Computed values

Crystal & Symmetry & System & Functional & Remark & Result \\
\hline
β-Ga2O3 & C2/m & Zn on Ga's site, tetrahedral Ga site, charge -1, no free-carrier scattering, 1e20 defects/cm³ & r2SCAN + T-matrix and Boltzmann transport & this method missed its lab check on dopants that give free carriers; the defect's scattering is probably a little low & defect contribution to the mean phonon scattering rate at 1.5 THz 0.37 ns⁻¹; defect contribution to the mean phonon scattering rate at 2 THz 1.5 ns⁻¹; defect contribution to the mean phonon scattering rate at 3 THz 8.4 ns⁻¹; defect contribution to the mean phonon scattering rate at 4 THz 25 ns⁻¹; defect contribution to the mean phonon scattering rate at 6 THz 48 ns⁻¹ \\
substitutional nitrogen impurity (N_O) in low-density (5.53 g cm⁻³) amorphous InGaZnO₄ & - & at an O site originally bonded to Ga at 1.88 Å, Zn at 1.99 Å, Ga at 2.02 Å, In at 2.31 Å & r2SCAN meta-GGA & a learned potential made the glass; not checked against measurements, and a related check on crystals missed; a single hole may be bound too weakly; one site in one model & (0/1+) charge transition level below the CBM 0.39 eV; (1−/0) charge transition level below the CBM 0.98 eV; (0/1+) charge transition level above the VBM 0.99 eV; (1−/0) charge transition level above the VBM 0.41 eV \\
amorphous HfO2 with 6.7 F per nm² & - & reaction Hf(Me2amd)3* + F* → Hf vacancy + HfF(Me2amd)3(g) (Me2amd = N,N'-dimethylacetamidinate) at a top Hf atom (originally bonded to 5 F and 1 O), 1.19 nm² cell & ωB97M-V//r2SCAN+rVV10 & not checked against measurements; a state may be metastable; crowded by its periodic images; one patch of a glass that a learned potential made; the surface is metastable, as it has a lower form & E_des of the etch product 5.38 eV \\
transformation of surface-bound Ta(NH)F₂ into surface-bound Ta(HF)NF on the nitrogen-terminated (101̄1) face of epsilon-TaN & - & - & RPBE//rev-vdW-DF2 & - & E_TS − E_IS, with the adsorbed reactant as initial state 1.98 eV \\
bare GaAs(110) & - & etch step HF(g) → F (on 1 Ga) + H (on 1 As) (HF splitting its H-F bond, starting over Ga and As), 1.35 nm² cell & transition-state theory on r2SCAN+rVV10 & not checked against measurements & log₁₀[r(1 Torr, 600 °C)/s⁻¹] for reaction from the gas phase (r per free site) 4.7; log10 of the elementary-step rate constant in s⁻¹ from the adsorbed state at T = 25 °C 8.8; log10 of the elementary-step rate constant in s⁻¹ from the adsorbed state at T = 250 °C 10.3; log10 of the elementary-step rate constant in s⁻¹ from the adsorbed state at T = 600 °C 11.1 \\
zinc telluride (ZnTe) & F4̄3m & 1/2[11̄0](111) slip, in the shuffle set, under 2% tensile biaxial strain in the plane & HSE06 on r2SCAN geometries & not checked against measurements & γ_us (normal relaxation only) 768 mJ/m² \\
H⁺ elimination from WH₄⁺ in vacuum to yield WH₃ & - & - & ωB97M-V//ωB97X-D3(BJ) & not checked against measurements & ΔE_diss(0 K) 7.50 eV \\
a single W adatom on Ru(0001) with Si in a quarter of its top layer & - & - & GGA-PBEsol & the same calculation in r2SCAN+rVV10 missed its lab check on metal adatoms; the added element's arrangement is assumed & energy of adsorption from the free atom (negative for stable adsorption) -7.187 eV \\
amorphous InGaO_x (In/Ga = 1/2) & - & O atom (bonded to 1 In and 2 Ga; 2.70 Å from the defect) at interstitial H (charge -1; as a hydroxyl; nearest metals Ga at 2.4 Å, In at 2.5 Å, In at 2.8 Å, Ga at 2.9 Å and Ga at 3.0 Å) & r2SCAN meta-GGA & not checked against measurements; a learned potential made the glass; it may ionize in a larger cell; metals trap two of the electrons, and in HSE06 such forms are almost never as stable as charge +1; without the cell's charged background, about 0.2 eV higher per unit of positive charge; with the core hole its sign may differ & O 1s binding energy shift without final-state effects, relative to the O average in the defect-free film -0.17 eV; defect-induced initial-state shift in the O 1s binding energy of the same atom 0.04 eV \\
isolated slab with 8 metal-atom layers built from bulk ferroelectric Pca21 ZrO₂ in the (110) orientation & - & polar axis c, at -1.5% biaxial strain, bare & one-shot HSE06 on r2SCAN+rVV10 orbitals and geometries & not checked against measurements; the k-mesh can miss a band edge & electron affinity from the bulk CBM, averaged over both surfaces 1.19 eV \\
a-Si:H with C_H = 10 at.% (simulation cell: H₁₂Si₁₀₈) & - & one HCl molecule, at one cell's lowest site, centred 2.38 Å from the nearest atom of the undisturbed glass, closest contact H to Si 2.23 Å & rev-vdW-DF2 on r2SCAN+rVV10 geometries & not checked against measurements; a learned potential made the glass; for the intact gas, which may also react with the glass & solution energy (relative to the free gas, negative if bound) -0.17 eV \\
tantalum replacing one molybdenum atom 0.1 Å below the tetragonal MoSi₂(110) surface terminated by molybdenum and silicon & - & - & RPBE on rescaled rev-vdW-DF2 geometries & the same calculation in rev-vdW-DF2 missed its lab check on pure metals & Ta_Mo defect formation energy with chemical potentials from solid Ta and solid Mo 0.34 eV; ΔE_seg (this site minus the equivalent site at 4.6 Å depth) -0.11 eV \\
dipalladium silicide (Pd₂Si) & P6̄2m & (101̄1) slab, outer planes as cut: Si/Pd/Pd/Pd at depths of 0.0/0.2/0.7/1.0 Å & RPBE//rev-vdW-DF2 & not checked against measurements & surface energy γ (at mid-range chemical potentials) 1.29 J m⁻² \\
α-quartz SiO2(0001) with 9.7 geminal silanols per nm² & - & ordered monolayer of the aminosilane C15H35NSi (O-H* + R-SiMe2(NMe2) → O-SiMe2R* + HNMe2, R = undecyl), 1.95 molecules per nm², 2 per cell & rev-vdW-DF2 & this kind of calculation missed its lab check; such tilts were far too large & average tail tilt angle from the surface normal 66 degrees \\
wurtzite GaN with 8.33% Sr and 8.33% Ge on the cation sublattice & - & stress-free, one quasi-random Ga40Sr4Ge4N48 cell & HSE06 hybrid DFT & not checked against measurements & longitudinal sound velocity v_33^D 7.48 km s⁻¹ \\
(110) surface of molybdenum with a 2×1 superstructure of oxygen in threefold hollows at half-monolayer coverage & - & surface Mo atom (bonded to H, O and 10 Mo; 1.1 Å below the adsorbate-free surface's top heavy atom) beside the adsorbed product of the step N2H4 → NHNH2* + H* (N2H4 dissociates at a bond to H), coverage 0.89 per nm² & r2SCAN+rVV10 & the product may have lower forms & bond length d(Mo-H) 1.83 Å; bond length d(Mo-O) 2.05 Å; Mo-Mo bond length (min) 2.66 Å; longest Mo–Mo bond 3.19 Å \\